First-principles data

Formula; Space group; Case; Theory; Remark; Result; experiment
β-germanium(IV) nitride; P6_3/m; +2.4% [1-100]/[11-20] shear strain; MS0; doubtful; directionally averaged hole effective mass (harmonic mean) 5.492 m₀; -
NbW2CrN2; P4mm; -; DFT (r2SCAN); -; formation energy -0.49 eV/atom; -
Sc4AsS4; C2/m; -; HSEsol; -; calculated energy gap 0.00 eV; -
Ir3Al3Si; R-3m; -; DFT-PBEsol; -; incompressibility 210 GPa; -
skutterudite LaOs4As12; -; -1.6% [111] uniaxial strain; optB88-vdW; -; calculated energy gap 0.00 eV; unstrained LaOs4As12 (filled skutterudite, Im-3): band gap 0 eV (a metal, no gap)
CaPb2Zr3O9; Cmmm; external pressure of 4.5 GPa; hybrid DFT (HSE06); -; calculated energy gap 4.19 eV; -
Ag2CdGeS3Te; P1; -; DFT-PBEsol; -; mean atomic volume 24.1 Å³/atom; -
Pb3Hg2S5; I4/mmm; -; DFT-PBEsol; -; "single-crystal elastic constant C44 18.42 GPa; Poisson's ratio from the Hill-averaged bulk and shear moduli 0.311; aggregate compressional wave velocity VP 3.415 km s⁻¹; S-wave velocity of the polycrystalline material 1.787 km s⁻¹; ΘD (elastic) 207.2 K"; -
Li2InScSSe3; P1; same cell size and shape as Li2InAlSSe3; DFT (LDA); -; conduction-band effective mass 0.81 m₀; -
MgRuIn; Amm2; (001) plane strained biaxially by -2.4%; hybrid DFT (HSE06); doubtful: the average over energy may be far from the value at the Fermi level itself, and can even change the other way; D(E) averaged from about 0.2 eV below to about 0.2 eV above EF 0.281 states/eV per atom; -
Mg3PN3; P63/mmc; -; DFT (r2SCAN); -; incompressibility 106 GPa; -
KTlIn2ICl3; Pm; -; DFT-PBEsol; doubtful; directionally averaged hole effective mass (harmonic mean) 1.908 m₀; -